[HISS] •C≡Si_3 centre near the polar-face 4H-SiC/SiO2 interface, 0.8 Å into the 4H-SiC from interface 2, the C face, (000-1), of 4H-SiC against SiO2, total charge 0, reaction: C-H + H2O → C-OH + H2 (remark: one path at one site in one model; an end point may not be fully relaxed; not checked against measurements): reverse activation energy = 4.09 eV
[ωB97X-D3(BJ)] the gas-phase ligand exchange BCl3 + AlI3 → BCl2I + AlClI2: B–I internuclear separation for the new bond in the first-listed product = 2.11 angstrom, B-I Mayer BO (bond formed, product 1) = 1.32, Hirshfeld stockholder charge on the first product's boron atom = 0.11 e
[rev-vdW-DF2] CO adsorbed on Mo(110) precovered with 8.9 CO per nm², 1.12 nm² cell: total net Bader charge summed over the adsorbate atoms = -0.88 e, change in work function due to adsorption = 0.11 eV, wavenumber of the stiffest harmonic adsorbate mode = 1453 cm⁻¹
[r2SCAN] amorphous InGaZnO_x (In/Ga/Zn molar ratio 1/3/6), In atom (bonded to 4 O; to 5 O without the defect; 2.82 Å from the defect) at an O vacancy (charge 0; the missing O was bonded to 1 In, 1 Ga and 2 Zn; nearest metals Ga at 1.7 Å, Zn at 1.7 Å, Zn at 1.9 Å, In at 2.8 Å and Ga at 3.5 Å) (remark: not checked against measurements; a learned potential made the glass; with the core hole its sign may differ): ΔE_B(In 1s, initial state) with respect to the pristine-film In average = 0.42 eV, initial-state ΔBE(In 1s) vs. the same atom without the defect = 0.13 eV
[LAK with a full core hole on r²SCAN geometries] amorphous InGaZnO_x (In/Ga/Zn molar ratio 2/1/1), O atom (of a hydroxyl; neighbours Ga at 1.89 Å (which has 4 O), Zn at 2.04 Å (5 O); H at 1.005 Å; 1.0 Å from the defect) at interstitial H (charge +1; as a hydroxyl; nearest metals Zn at 2.3 Å, Ga at 2.4 Å, Zn at 2.9 Å, Zn at 3.0 Å and In at 3.0 Å), spectrum broadened by 1 eV, photon energies calibrated using the experimental ZnO peak (remark: such values missed their lab check; a learned potential made the glass; the structure isn't a minimum in HSE06): X-ray absorption onset E_onset at the O K edge (0.25 Mb criterion) = 533.50 eV, centroid energy of the O K-edge absorption spectrum between 528 and 548 eV = 539.65 eV, X-ray absorption peak energy E_p (O K edge, 1st of 4 peaks) = 535.5 eV, energy position of oxygen K-edge XANES peak 2 of 4 = 538.4 eV, E_peak (O K-edge absorption, peak 3 of 4) = 539.9 eV, X-ray absorption peak energy E_p (O K edge, 4th of 4 peaks) = 546.5 eV
[r²SCAN on r²SCAN+rVV10 geometries] slab model of the monoclinic Hf0.5Zr0.5O2 (100) surface (P21/c, free-standing, 6 cation layers), interleaved Hf and Zr planes, top and bottom surfaces each with 4 H2O adsorbed per 27 Å² cell (remark: not checked against measurements): E_rel w.r.t. monoclinic P21/c bulk and H2O(g) at 0 K = -248.0 meV per cation
[LDA on r²SCAN+rVV10 geometries] freestanding (110)-oriented tetragonal ZrO2 (P42/nmc) thin film with a thickness of 6 cation layers, Miller indices referred to a 3.6 × 3.6 × 5.2 Å cell, 1 NH3 adsorbed per 26 Å² surface cell on each side (remark: not checked against measurements; it may have no barrier to the lower form; sensitive to the arrangement of H; only metastable): abs(E_vac(top face) − E_vac(bottom face)) = 0.04 eV
[ωB97M-V/SMD//B3LYP-D4] aqueous oxidation of the Ge-Si bond of GeH-Si at a corner of a ten-atom cage cut from silicon and capped with H, as on a (111) face, with Si elsewhere (a cluster model of SiGe) by H2O2, explicit solvation by 3 extra waters, 1 molar etchant, oxidation in more than one elementary step (remark: this method missed its lab check): Gibbs free energy of the reactant complex relative to the separated reactants at 25 °C = 26.3 kJ mol⁻¹, ΔG (separated reactants → intermediate, bond uncleaved, T = 25 °C) = 97.8 kJ mol⁻¹, Gibbs energy of the second transition state relative to the separated reactants (Ge-O forms, Ge-Si breaks, O-O breaks and 2 H transfers, 25 °C) = 125.5 kJ/mol, Gibbs energy ΔG of the post-reactive complex relative to the reactants at infinite separation (25 °C) = -374.9 kJ mol⁻¹
[r²SCAN ΔSCF on r²SCAN+rVV10 geometries] TiN(111), with a full layer of O in the places of the next N, and H on one O in three, In atom (bonded to 3 C, and to O of the surface) of intact adsorbed InMe3, coverage 1.08 per nm² (remark: its lab check passed, but had no case like this; an idealized termination; its calibration, in a metal, may not carry over; the hole is probably overscreened in this small cell): In 3d5/2 core-level binding energy (CLBE, Fermi-level reference, aligned to one measured peak) = 444.41 eV
[r²SCAN+rVV10] amorphous HfO2 with 6.7 OH/nm², reaction O-H* + Hf(NEtMe)4 → O-Hf(NEtMe)3* + HNEtMe (Hf(NEtMe)4 = tetrakis(ethylmethylamido)hafnium) at a full inhibitor layer of acetic acid (bound by AcOH + OH* → C2H3O2* + H2O; 6.7 per nm²), less one molecule per cell,, surface cell area 1.19 nm² (remark: not checked against measurements; a surface atom is drawn up, over an unknown barrier; one patch of a glass that a learned potential made): ΔE, separated reactants → adsorbed products = -0.72 eV
[r²SCAN+rVV10] monoclinic P21/c phase of HfO2 with 6.25 cat.% Y, a compensating O-vacancy site fraction of 1.56% and an uncompensated one of 3.12%, fully relaxed Hf30Y2O61 supercell, one special quasi-random structure: average QTAIM atomic charge of Y = 2.23 e, average QTAIM atomic charge of Hf = 2.63 e, average QTAIM atomic charge of O = -1.37 e
[HSE06] cation-deficient wurtzite ZnO with 2.08% of cation sites vacant to compensate Ga on 4.17% of cation sites, fully relaxed Zn45Ga2O48 supercell, one special quasi-random structure (remark: the same calculation in r2SCAN+rVV10 missed its lab check): high-frequency relative permittivity ε_∞ perpendicular to c = 3.68, optical dielectric constant along the c-axis = 3.73
[r2SCAN] zinc-blende GaAs (F-43m), interstitial H, in its lowest form at each charge: P_min (q = -1, E_F at VBM), lowest principal value of the elastic dipole tensor P_ij (P > 0 for expansion) = 0.6 eV, P_2 (principal elastic dipole components ordered P_1 ≤ P_2 ≤ P_3, positive = expansive), q = -1, E_F = E_VBM = 1.8 eV, highest principal component of the elastic dipole tensor, P_max (charge state -1, Fermi level at the valence band maximum, positive for expansion of the host) = 1.8 eV
[ωB97M-V//ωB97X-D3(BJ)] the gas-phase dissociation Ta(O)Me⁻ → TaMe⁻ + O (remark: not checked against measurements): ΔE_diss(0 K) = 8.57 eV
[r²SCAN+rVV10] phenol adsorbed on bare RuAl(110), molecular adsorbate, areal density 1.00 nm⁻² (remark: this method missed its lab check): adsorption energy (negative if bound) = -1.89 eV
[rev-vdW-DF2] clean Si0.75Ge0.25(001)-2×1, band of the bend of SiH bonded to Ge and two Si (2 modes per cell) at the reacting site after the step SiH4(g) → SiH3* + H* (at the two atoms of one dimer (bare Si and bare Si)), 2.4 nm² surface cell (remark: not checked against measurements; the product may have lower forms): infrared intensity I_⊥ (per cell, field perpendicular to the surface plane) = 0.2 km/mol
[r²SCAN-D4//ωB97X-D3(BJ)] H⁻ formation from gaseous TaHCl3 by electron-induced ion-pair dissociation, leaving TaCl3⁺ (remark: not checked against measurements): thermodynamic threshold energy at 0 K = 9.62 eV
[a mean-field microkinetic model on r²SCAN+rVV10//rev-vdW-DF2 (worse than guessing on published processes)] thermal ALD of Rh on Rh(111) from Rh(acac)(cod), then CH3CH2I, then H2, doses: 10 Pa for 2 s then 100 Pa for 10 s then 100 Pa for 10 s, with 5 s purges, acac: acetylacetonate, cod: 1,5-cyclooctadiene (remark: this model missed its lab check; the model has no sink for the precursor's carbon, so any that stays limits growth; no sign that the precursor is stable; the slab's lower magnetic state isn't used): upper edge of the ALD window within the scanned range of 50 to 400 °C = 400 °C
[ωB97M-V/C-PCM//B3LYP-D4] splitting by H3PO4, with water as the solvent, of the Si–O bond in the Si(SiH3)3-OH cluster used to model silicon, reactants plus 3 explicit H2O, etchant conc. 1 M, direct non-adduct route (remark: this method missed its lab check; the change with temperature is unreliable): log10 of the Eyring rate constant per bond (s⁻¹) at 80 °C and 1 M etchant = 2.0, log10 of the Eyring rate constant per bond (s⁻¹) at 160 °C and 1 M etchant = 2.2
[transition-state theory on rev-vdW-DF2//r²SCAN+rVV10] amorphous SiO2 with 4.1 OH/nm², reaction O-H* + (O)2GaMe* → (O)3Ga* + CH4 (later ligand exchange; following O-H* + GaMe3 → O-GaMe2* + CH4 and then O-H* + O-GaMe2* → (O)2GaMe* + CH4; the grafted Ga is bonded to two O of the surface), 1.45 nm² supercell (remark: r2SCAN+rVV10 missed its lab check on barriers; may be largely strain; one patch of a glass that a learned potential made): log k (base 10, s⁻¹), 100 °C = -16.7, log k (base 10, s⁻¹), 200 °C = -10.6, log k (base 10, s⁻¹), 300 °C = -6.6, log k (base 10, s⁻¹), 400 °C = -3.8
[HISS] a-InGaZnO (In:Ga:Zn = 3:1:2) with one O atom replaced by F, oxygen site, original nearest neighbors: Ga 1.90 Å, In 2.04 Å, In 2.20 Å (remark: a learned potential made the glass; not checked against measurements; one site in one model): charge-state transition level (+/-) under the CBM = -0.71 eV
[r²SCAN + dilute-defect thermodynamics] Hf2Si (dihafnium silicide) (I4/mcm, no. 140), point defect Si_i (remark: not checked against measurements): effective energy of formation of the defect at low temperature, stoichiometric crystal = 4.78 eV
[optB88-vdW//r²SCAN+rVV10] pristine Ru(0001), inhibitor layer of benzaldehyde (bound by benzaldehyde → C7H5O* + ½ H2), surface cell area 1.57 nm² (remark: r2SCAN+rVV10 missed its lab check on layers' densities and losses): full-layer coverage, until sites run out or further molecules gain over 2.0 eV less than the first = 2.5 molecules per nm²
[r²SCAN-D4//PBE0-D3(BJ)] the gas-phase reaction MoO2(tBu-amd)2 + H2 → MoO2H(tBu-amd) + HtBu-amd, tBu-amd: N,N'-di-tert-butylacetamidinato (remark: not checked against measurements): enthalpy of reaction at 298 K = 42.8 kJ mol⁻¹
[ωB97M-V//r²SCAN+rVV10] H-covered Si(110), reaction AsH3(g) + H* → AsH2* + H2(g) (exchange with a surface group; the two bonds swap partners) at a surface Si atom, 1.25 nm² cell (remark: not checked against measurements): E_a from the adsorbed state = 2.46 eV, transition-state energy relative to the separated reactants = 2.27 eV, reverse activation energy from the adsorbed products = 2.65 eV, max(E_j − E_i) over all states i and later states j of the reaction path, including the desorbed state = 2.46 eV
[LDA] Sn-doped rutile TiO2 (1 Sn replacing Ti in 8 formula units), fully strained epitaxial (101) film on MoO2, P1 phase, ideal rutile axes, monodomain, T = 0 K, fixed strain (remark: the same calculation in r2SCAN+rVV10 missed its lab check; for one orientation of the dopants; the cell is polar, so this may be a frozen ferroelectric's response; undoped rutile TiO2 comes out much too soft): isotropic average of the static dielectric tensor = 123, static k value in the film thickness direction = 122, static ε_r (E ∥ a) = 104, b-axis static dielectric constant = 131, static dielectric constant along c = 134
[DD-r²SCAN] beta-Ga2O3 (C2/m), Re on Ga's site, in its lowest form at each charge (remark: the supercell may bias an open shell's anisotropy; not checked against measurements): P_min (q = +3, E_F at VBM), lowest principal value of the elastic dipole tensor P_ij (P > 0 for expansion) = 3.0 eV, P_2 (principal elastic dipole components ordered P_1 ≤ P_2 ≤ P_3, positive = expansive), q = +3, E_F = E_VBM = 9.3 eV, highest principal component of the elastic dipole tensor, P_max (charge state +3, Fermi level at the valence band maximum, positive for expansion of the host) = 11.4 eV
[r²SCAN-D4/SMD//B3LYP-D4] oxidative attack of H2O2 on the Ge–Ge bond of the SiGe model cluster Ge(SiH3)2(OH)-GeH3 in aqueous solution, concerted oxidation with 3 additional explicit waters, etchant concentration 1 mol L⁻¹ (remark: this method missed its lab check; the change with temperature is unreliable; B3LYP-D4 and ωB97M-V disagree, so the saddle may be misplaced; ωB97M-V's barriers for Ge and SiGe are far above those from measured etch rates): log10 of the Eyring rate constant per bond (s⁻¹) at 80 °C and 1 M etchant = -2.4
[r2SCAN] bixbyite indium(III) oxide (Ia-3, no. 206), N_O–Vac_In complex, charge +4, C1 symmetry, local vibrational mode: the 5th highest of 6 found about its light atoms, mostly of atoms other than the defect's N (remark: its lab check passed, but had no case like this; further local modes may be missing): harmonic wavenumber ν̃ = 737 cm⁻¹, harmonic wavenumber after ¹⁴N → ¹⁵N isotopic substitution at the defect N atom = 735 cm⁻¹, harmonic vibrational frequency with ¹⁸O substituted for ¹⁶O at an O site 1.30 Å from the defect N atom = 717 cm⁻¹
[HSE06 on r²SCAN geometries] amorphous InGaZnO4 with a low mass density of 4.75 g cm⁻³, Ga atom (bonded to 4 O; 3.33 Å from the defect) at an O vacancy holding two H (charge +2; as one H on metal and a hydroxyl; the missing O was bonded to 1 In, 1 Ga and 1 Zn; nearest metals Ga at 1.8 Å, In at 2.1 Å, Zn at 2.6 Å, Ga at 3.1 Å and Zn at 3.8 Å) (remark: such values missed their lab check; a learned potential made the glass): ⁷¹Ga quadrupole coupling constant (C_Q) = -10.5 MHz
[r2SCAN] amorphous In-Ga mixed oxide with a molar In-to-Ga ratio of 2:1, H atom (of a hydroxyl; nearest O at 1.025 and 1.54 Å; its O has In at 2.08 Å (which has 4 O), In at 2.14 Å (6 O)) at an O vacancy holding two H (charge +2; as one H on metal and a hydroxyl; the missing O was bonded to 3 In and 1 Ga; nearest metals In at 2.1 Å, Ga at 2.1 Å, In at 2.4 Å, In at 2.6 Å and In at 3.3 Å) (remark: such values missed their lab check, which had only other elements; a learned potential made the glass): ²H QCC (C_Q) = 0.142 MHz, asymmetry parameter of the nuclear quadrupole interaction = 0.16
[HSE06] 4H-silicon carbide, point defect B_i, total magnetic moment 1 μB for q = +2 and 0 μB for q = +1: charge-state transition level (2+/+) referenced to the VBM = 1.48 eV, charge-state transition level (2+/+) under the CBM = 1.66 eV